DFT results

Calculations on TiVO4 in Pnc2 (-3% uniaxial strain along [001]) with PET-OMat-S (machine-learned potential) yield a strain energy of 6.123 meV atom⁻¹ and a uniaxial stress (tension positive) of -6.409 GPa. With PET-OMAD-S (machine-learned potential), we obtain for Ruddlesden-Popper Sr2HfO4 in I4/mmm (ε_[100] = -2%, uniaxial) a strain energy of 5.115 meV atom⁻¹ and a uniaxial stress (tension positive) of -5.602 GPa.